Computed values

Q: What does HSE give for hexagonal InGaO3 (P63/mmc)?
A: The calculated least direct gap is 3.54 eV, the calculated band gap with spin-orbit coupling is 3.31 eV, the density is 6.73 g/cm³ and the energy above competing phases is 10 meV/atom.
In the lab, InGaO3 (β-Ga2O3 type, C2/m) shows a band gap of 3.3 eV (approximate).

Task: estimate the HSE result for triclinic Ag₂CdZn₃Ga₂S₈ (P1).
Answer: calculated least direct gap 2.71 eV

Task: estimate the HSE result for La3O3(PO4) (C2/m).
Answer: calculated least direct gap 5.57 eV

Q: What does r²SCAN give for orthorhombic LaSbS₃ (Pnma)?
A: The calculated least direct gap is 1.34 eV.

Task: estimate the PBE0 result for rhombohedral CaHf(BO₃)₂ (R3̄).
Answer: calculated least direct gap 7.75 eV, calculated band gap with spin-orbit coupling 7.73 eV, density 4.94 g/cm³ and energy above competing phases -2 meV/atom

Q: What does HSE give for monoclinic NiPTe₃ (C2/m)?
A: The calculated least direct gap is 1.05 eV.

Q: What does HSE give for ZnBe3Se4 (I-42m)?
A: The calculated least direct gap is 3.53 eV and the calculated band gap with spin-orbit coupling is 3.38 eV.

Task: estimate the HSE result for orthorhombic NaSrBr₃ (Cmcm).
Answer: calculated least direct gap 5.32 eV and calculated band gap with spin-orbit coupling 5.22 eV

Q: What does HSE give for monoclinic CdRu₁₅C₆₄O₆₄ (C2/m)?
A: The calculated least direct gap is 2.85 eV and the calculated band gap with spin-orbit coupling is 2.85 eV.

Task: estimate the HSE06+D3 result for DyWO4 (P2/c) (remark: 4f levels left out).
Answer: calculated least direct gap 1.71 eV and calculated band gap with spin-orbit coupling 1.48 eV

Task: estimate the HSE result for rhombohedral Ca₄ZnO₅ (R3̄m).
Answer: calculated least direct gap 4.96 eV

Task: estimate the HSE result for rhombohedral Pr₃DyO₆ (R3̄) (remark: 4f levels left out).
Answer: calculated least direct gap 5.42 eV